formula  space group  case  functional  remark  result
C  Fd-3m  Au on C's site, charge 0, spin 3/2, about Td symmetry, nucleus: C with 4 C at 1.54 to 1.56 Å, 2.96 Å from the atom with the most spin, mean of 12 alike  r2SCAN on HSE06 geometries  in a test radical the isotropic part was over 25% off the all-electron value  isotropic ¹³C hyperfine coupling constant 4.82 MHz; axial component b of the carbon-13 hyperfine tensor (A∥ = a + 2b) -0.41 MHz
4H-silicon carbide  -  silicon-on-carbon antisite defect complexed with aluminum incorporated on the silicon sublattice (Si_C–Al_Si), 4H polytype, charge 0, spin 1/2, on the quasi-cubic site of C and the quasi-cubic site of Si, about C3v symmetry, nucleus: C with 4 Si at 1.87 to 1.90 Å, 3.2 Å from the atom with the most spin, mean of 3 alike  PBEsol on HSE06 geometries  -  isotropic ¹³C hyperfine coupling constant 9.94 MHz; axial component b of the carbon-13 hyperfine tensor (A∥ = a + 2b) 3.23 MHz; local spin population from Voronoi analysis 0.032 electrons